DFT results

* O vacancy in the vicinity of the a-InGaZnO4/a-SiO2 interface (model no. 2), 3.2 Å deep in the a-InGaZnO4 layer measured from interface 1, bonded to 2 Ga and 1 Zn: HSE06 hybrid DFT (remark: one site in one model; a metastable level; the glass itself may hold the carrier; a nearby site is lower; a lower state of another sort isn't counted; not converged with the cell's size; a lower structure may be missing; this method missed its lab check; includes rebonding) optical (vertical) transition level ε_opt(+1→+2) with respect to the valence band maximum of amorphous InGaZnO4 0.92 eV, lattice relaxation energy following the vertical +1 → +2 transition 1.55 eV, ΔQ between the relaxed geometries of charge states +2 and +1 27.9 amu^½ Å